Formula; Space group; System; Theory; Result
Zr3Bi2Sb; Cmcm; -; r²SCAN; "D(E) averaged from about 0.4 eV below to about 0.4 eV above EF 0.563 states/eV per atom; G_VRH 56.40 GPa; polycrystalline Young's modulus (Hill) 140.7 GPa; Poisson's ratio (Hill) 0.248; aggregate compressional wave velocity VP 4.304 km s⁻¹; aggregate shear-wave velocity VS 2.493 km s⁻¹"
InCo2AsP; Fmm2; on the lattice of MgCo2AsP; HISS; calculated energy gap 0.00 eV
ZrTiFe2Ir2In2; P-4m2; on the lattice of ZrTiFe2Ir2Al2; PBEsol; D(E) averaged from about 0.2 eV below to about 0.2 eV above EF 0.214 states/eV per atom
V7Ag; Im-3m; -; PET-OMAD-S (machine-learned potential); "aggregate compressional wave velocity VP 5.778 km s⁻¹; aggregate shear-wave velocity VS 2.641 km s⁻¹; Debye temperature from elastic constants 373.2 K"